When Pd₅Tl in No. 12 is calculated with r²SCAN, the shear modulus is 40 GPa and the modulus of elasticity in tension is 110 GPa.

We ran HSE on Al₃VO₆ in No. 33 and found that its theoretical direct band gap is 3.38 eV.

When 2H-BaMnO₃ in No. 194 is calculated with HSE, the theoretical band gap is 3.92 eV.

When Ca₄Be₃(SeO₄)F₁₂ in No. 81 is calculated with r²SCAN+rVV10, the volume is 11.1 Å³ per atom.